With rev-vdW-DF2//r²SCAN+rVV10, we obtain for AlMe3 adsorbed on fluorinated bixbyite In2O3(111), with 3.4 bridging F per nm² (not dissociated, surface concentration 0.56E14 cm-2) (remark: not checked against measurements; at best metastable, as a reacted form is lower in r2SCAN+rVV10) a ΔE_ads relative to ½ Al2(CH3)6(g) of -1.18 eV.

Calculations on the surface reaction CH3C(CH)C(CH)CH3_ads → CH3C(C)C(CH)CH3_ads + H_ads on single-crystal Ru(10-11) with RPBE//rev-vdW-DF2 yield an Ea from the adsorbed reactant of 0.29 eV.

Calculations on the etch step *Hf + *NH2 + HCl(g) → *Hf-Cl + NH3(g) (HCl turning NH2 into NH3) on aminated monoclinic HfO2(001), with 3.8 bridging NH2 and 3.8 bridging OH per nm² (1.06 nm² cell) with RPBE//r²SCAN+rVV10 (remark: not checked against measurements; a better way to the gas may need less; the surface is metastable, as it has a lower form) yield a desorption energy (E_des) of the gas-phase product of 0.28 eV.

With scalar-relativistic PBE0, we obtain for a pair of neutral Sc and I atoms in vacuum (lowest potential curve found, separated-atom asymptote set to zero) (remark: not checked against measurements) an interaction energy at a separation of 2 Å of 0.760 eV, an interaction energy at a separation of 2.2 Å of -1.882 eV and an interaction energy at a separation of 2.4 Å of -3.063 eV.

Calculations on the reaction Hf(OiPr)4 → C12H27HfO4* + H* (by C-H scission; Hf(OiPr)4 = tetraisopropoxohafnium) at a full inhibitor layer of (dimethylamino)trimethylsilane (bound by SiMe3(NMe2) → SiC5H14N* + ½ H2; 2.0 per nm²) on W (110), bare (1.48 nm² periodic slab, gas held at 10 Pa) with transition-state theory on r²SCAN+rVV10 (remark: not checked against measurements; an unconfirmed saddle; assumes that the H is carried off; the inhibitors move aside, over an unknown barrier; with estimated vibrations) yield a common logarithm of the net per-site reaction rate in s⁻¹ at 150 °C, competition from other reactions ignored of -10.1, a common logarithm of the net per-site reaction rate in s⁻¹ at 250 °C, competition from other reactions ignored of -9.4 and a common logarithm of the net per-site reaction rate in s⁻¹ at 350 °C, competition from other reactions ignored of -8.9.

With GGA-PBEsol, we obtain for a pair made of a missing La atom and La-site Hf (VLa–HfLa) in hexagonal La2O3 in P-3m1, no. 164 (ground-state configuration along the migration path) (remark: a rival form or path lies close; not checked against measurements) a ΔV_rel (q = -2, EF = EV) of -1.6 Å^3 and a ΔV_rel (q = -2, EF = EC) of -2.3 Å^3.

Calculations on the reaction O-H* + MoO2Cl2 → O-MoO2Cl* + HCl at a full inhibitor layer of butanethiol (bound by BuSH + OH* → C4H9S* + H2O; 3.1 per nm²) on amorphous Ta2O5 surface with an OH density of 4.7 nm⁻² (1.27 nm² periodic slab, gas held at 10 Pa) with transition-state theory on ωB97M-V//r²SCAN+rVV10 (remark: not checked against measurements; one patch of a glass that a learned potential made; the slab has a lower form; with estimated vibrations) yield a log10 of the forward rate constant from the adsorbed state (s⁻¹) at 400 °C of 4.6.

Calculations on initially bare (100)-oriented MgO after a surface uptake of 8.5 × 10¹⁴ HF/cm² (A = 1.41 nm² per surface cell) with HSE06//r²SCAN+rVV10 (remark: a rebuilt layer, which a real surface needn't reach) yield a vacuum level offset between the modified and unmodified surfaces (modified minus unmodified), referenced to the bulk-like region of the slab of 0.11 eV.

Calculations on the reaction C11H19O2* + H2 → Hthd + H* at a full inhibitor layer of 2,2,6,6-tetramethyl-3,5-heptanedione (enol) (bound by Hthd → C11H19O2* + ½ H2; 1.3 per nm²) on bare Cu(111) (1.48 nm² cell) with r²SCAN+rVV10 yield a dTS(H–O) of the bond formed in the reaction of 1.22 angstrom, a H-H distance at the transition state, for a bond that the reaction breaks of 1.04 angstrom, a smallest of the 5 scissile oxygen–copper bond distances at the transition state of 2.02 angstrom, a longest of the 5 scissile O–Cu bond lengths in the TS geometry of 3.70 angstrom, a lower bound on ν_imag of the transition state of 1068 1/cm and a ZPE contribution to the energy of the transition state measured from the separated reactants of 0.06 eV.

With HSE06 ΔSCF on r²SCAN+rVV10 geometries, we obtain for a Ti atom (in Cl3H2HfO3Ti; bonded to 2 O and 3 Cl) of the adsorbed product of the step Hf-O-H* + TiCl4 → Hf-O-TiCl3* + HCl (earlier: HfCl4 binds at O-H and loses Cl as HCl, then H2O replaces the grafted group's Cl with OH, releasing HCl (three times)) on hydroxylated α-cristobalite SiO2(101) (single silanols, 4.9 OH/nm²) (coverage = 0.61/nm2) (remark: its lab check passed, but had no case like this; its calibration, in a metal, may not carry over; the product may have lower forms; less sure for a transition metal in a compound) a Ti 2p3/2 binding energy (referenced to the vacuum level of the adsorbate-free surface, calibrated to one measured line) of 463.99 eV.

Calculations on a defect of charge +2 consisting of holes self-trapped as a peroxide in an amorphous oxide of indium, gallium and zinc in the atomic ratio 1:2:1 (on atoms within a few Å of an O site at the top of the valence band, originally bonded to Ga at 1.92 Å, Zn at 1.92 Å, Zn at 1.95 Å, In at 2.41 Å) with r²SCAN (remark: a learned potential made the glass; not checked against measurements, and a related check on crystals missed; a single hole may be bound too weakly; one site in one model; includes a lasting rearrangement of the glass) yield an effective correlation energy U_eff of -0.23 eV.

Calculations on an O atom (bonded to 1 In, 2 Ga and 1 Zn; 2.99 Å from the defect) at an O vacancy holding one H (charge +1; as H on metal; the missing O was bonded to 3 Ga; nearest metals Ga at 1.6 Å, Ga at 2.1 Å, Ga at 2.7 Å, Ga at 2.8 Å and In at 3.3 Å) in non-crystalline InGaZnO4 formed by cooling at 3 kelvin per picosecond with r²SCAN (remark: not checked against measurements; a learned potential made the glass; includes a lasting rearrangement of the glass; without the cell's charged background, about 0.2 eV higher per unit of positive charge; with the core hole its sign may differ) yield an initial-state O 1s binding energy relative to the average for oxygen in the defect-free film of -0.15 eV and an initial-state O 1s core-level binding energy shift relative to the same atom in the defect-free structure of -0.08 eV.

With detailed balance with unit sticking on optB88-vdW//rev-vdW-DF2, we obtain for C2H4 adsorbed on Si-terminated TaSi2(10-12) (remark: the same calculation in rev-vdW-DF2 missed its lab check on binding energies) a log10(k_des/s⁻¹) at 200 °C of 7.1, a log10(k_des/s⁻¹) at 300 °C of 8.8 and a log10(k_des/s⁻¹) at 400 °C of 10.0.

With DFT-LDA, we obtain for tetragonal (P42/nmc) Hf0.5Zr0.5O2 with Al on 12.5% of the cation sites and compensating vacancies on 3.12% of the O sites (stress-free, one quasi-random Hf14Zr14Al4O62 cell) (remark: not checked against measurements; the tetragonal cell is distorted, and is tetragonal only on average) a theoretical band gap (counting any defect levels) of 3.82 eV.

Calculations on Pca2₁ Hf0.5Zr0.5O2 with 6.25% Co on cation sites, compensated by vacancies on 3.12% of O sites (no applied stress, random alloy modelled by one Hf15Zr15Co2O62 SQS, single-domain, axis convention: 1 the longest axis, 3 parallel to P on the fluorite-referenced branch) with HSE (remark: not checked against measurements) yield a piezoelectric coefficient e33 of -0.75 C/m², a piezoelectric coefficient e31 of -1.06 C/m², a piezoelectric coefficient e32 of -1.13 C/m², a piezoelectric coefficient e15 of -0.04 C/m² and a piezoelectric coefficient e24 of 0.55 C/m².

Calculations on a pair made of a missing O atom and Zn-site Cu (VO–CuZn) in wurtzite ZnO (charge +1, atom: O with 4 Zn at 1.90 to 2.01 Å, 3.2 Å from the defect) with HSE06 ΔSCF on r²SCAN geometries (remark: such values missed their lab check) yield a ΔEB(O 1s) relative to the perfect crystal of 0.69 eV.